{"compound": "La12AlSn3", "space_group": "P4/mmm", "method": "GGA-PBEsol", "ΔHf [eV atom⁻¹]": -0.44}
{"compound": "C7H3F2As", "space_group": "P2_1/m", "method": "r2SCAN+D3(BJ)", "mean radius of the first coordination shell around the arsenic site [Å]": 1.658}
{"compound": "wurtzite MgTe", "space_group": "P6_3mc", "method": "AM05", "calculated Eg^dir [eV]": 2.483, "measured": "band gap = 3.49 eV (β, wurtzite, direct)"}
{"compound": "Ni5Nb", "space_group": "F-43m", "method": "MACE-MPA-0 (machine-learned potential)", "ΔHf [eV atom⁻¹]": -0.18}
{"compound": "Hf3ZrCu4", "space_group": "P4/mmm", "method": "r²SCAN", "remark": "doubtful", "magnetization M [μ_B/atom]": 0.36}
{"compound": "CoPtPdCu", "space_group": "F-43m", "method": "r2SCAN+rVV10", "DOS near EF (about ±0.2 eV) [states/eV per atom]": 0.671, "⟨vF⟩ [10⁵ m/s]": 3.311, "spin polarization near the Fermi level [%]": -74.33, "maximum local spin moment [μB]": 2.308}
{"compound": "ordered MoS0.25Se0.75Te", "space_group": "Cm", "method": "r2SCAN+rVV10", "cell parameter a [Å]": 28.06, "cell parameter along the b axis [Å]": 3.408, "lattice parameter c [Å]": 5.896, "density [g/cm^3]": 7.004, "mean NN distance [Å]": 2.565, "lattice parameter β (conventional cell) [degrees]": 102.1}
{"compound": "K2GaH5", "space_group": "P4/mmm", "method": "GGA-PBEsol", "remark": "doubtful: two programs disagree under PBEsol; without LO-TO splitting", "highest-frequency Γ mode without LO–TO splitting [cm⁻¹]": 1461}
{"compound": "C12H12F4CuN2", "space_group": "P-1", "method": "r2SCAN+D3(BJ)-ATM", "maximum local spin moment [μB]": 0.743}
{"compound": "Mg2GeO4", "space_group": "C2/m", "system": "lattice fixed to that of Mg2SnO4", "method": "mTASK", "remark": "doubtful: a control may not isolate what it is meant to, or may not be quite as described", "me* [m_e]": 0.41}
{"compound": "InHg2CuS4", "space_group": "Cm", "system": "ε_biax = -3.6% in the (100) plane", "method": "r²SCAN", "atomic volume [Å3/atom]": 22.5}
{"compound": "POF", "space_group": "P21", "method": "r2SCAN+D3(BJ)", "remark": "doubtful", "me* [m_e]": 1.68}
{"compound": "PdCs2IClBr2", "space_group": "Pm", "method": "PET-OMat-S (machine-learned potential)", "incompressibility [GPa]": 8}
{"compound": "Pt3TaSe8", "space_group": "C2/m", "system": "[001] axis strained uniaxially by -0.8%", "method": "rVV10", "DOS near EF (about ±0.4 eV) [states/eV per atom]": 0.342, "energy relative to the unstrained structure [meV per atom]": 0.329, "applied uniaxial stress (σ > 0 for tension) [GPa]": -0.667}
{"compound": "SnTaZrTe6", "space_group": "Cm", "method": "r2SCAN+rVV10", "DOS near EF (about ±0.2 eV) [states/eV per atom]": 0.262, "shear modulus (VRH average) [GPa]": 18.95, "Hill Young's modulus EH [GPa]": 46.61, "ν_VRH": 0.230}
{"compound": "BeCuSe2", "space_group": "I-42d", "system": "[110] axis strained uniaxially by -0.5%", "method": "PET-OMat-S (machine-learned potential)", "atomic volume [Å3/atom]": 18.9}
{"compound": "chalcopyrite InAuTe2", "method": "PET-OMAD-S+D3(BJ) (machine-learned potential)", "atomic volume [Å3/atom]": 31.7}
{"compound": "Cu2GeP2", "space_group": "I-42d", "system": "on the lattice of Cu2SiP2", "method": "GGA-PBEsol", "DOS near EF (about ±0.2 eV) [states/eV per atom]": 0.043}
{"compound": "CoIr7", "space_group": "Fm-3m", "method": "HSE03", "magnetization M [μ_B/atom]": 0.36}
{"compound": "Mg4BaGeSi2", "space_group": "P4/mmm", "method": "SevenNet-0 (machine-learned potential)", "remark": "without LO-TO splitting", "highest-frequency Γ mode without LO–TO splitting [cm⁻¹]": 305}
{"compound": "InSbTe2", "space_group": "C2/m", "method": "PET-MAD-S 1.6 (machine-learned potential)", "ΔHf [eV atom⁻¹]": -0.21}
{"compound": "AuAg3La2", "space_group": "Pmm2", "method": "GGA-PBEsol", "ΔHf [eV atom⁻¹]": -0.41}
{"compound": "Sn2Ge3Se5", "space_group": "Immm", "system": "+1.5% biaxial strain in the (001) plane", "method": "r²SCAN", "largest Ge–ligand distance in the first coordination shell [Å]": 2.942, "εzz (z normal to the (001) plane) [%]": -0.910}
{"compound": "Co2LiIO6", "space_group": "R3", "system": "ε_biax = +1.5% in the (10-10) plane", "method": "HSE06", "calculated Eg^dir [eV]": 2.258, "energy relative to the unstrained structure [meV per atom]": 3.166, "avg. in-plane stress (+ = tension) [GPa]": 3.593}
{"compound": "ordered MgMnS1.5Te0.5", "space_group": "Cm", "system": "spin-parallel state", "method": "r²SCAN", "calculated Eg [eV]": 1.13}
{"compound": "TiTaMoCo", "space_group": "F-43m", "method": "rSCAN", "ΔHf [eV atom⁻¹]": -0.19}
{"compound": "Bi4P3Se", "space_group": "Pm", "method": "GGA-PBEsol", "atomic volume [Å3/atom]": 25.4}
{"compound": "NiCo2HfO6", "space_group": "R3", "system": "+2.4% biaxial strain in the (0001) plane", "method": "GGA-PBEsol", "cell parameter a [Å]": 5.098, "lattice parameter c [Å]": 12.86, "density [g/cm^3]": 7.765, "mean NN distance [Å]": 1.942, "min. Co–1NN distance [Å]": 1.917, "largest Co–ligand distance in the first coordination shell [Å]": 1.981}
{"compound": "Ni6Al5Si", "space_group": "Cmmm", "method": "SevenNet-l3i5 (machine-learned potential)", "atomic volume [Å3/atom]": 11.9}
{"compound": "ZrSrO3", "space_group": "Pnma", "system": "[100] axis strained uniaxially by -1.2%", "method": "GLLB-SC", "calculated Eg [eV]": 6.87}
{"compound": "TiAlMo12", "space_group": "P2/m", "system": "at 12 GPa", "method": "r²SCAN", "DOS near EF (about ±0.4 eV) [states/eV per atom]": 0.573}
{"compound": "AuCd2InSe4", "space_group": "I-42m", "method": "GGA-PBEsol", "softest optical mode frequency at q = 0 (negative if unstable) [cm⁻¹]": 11.67}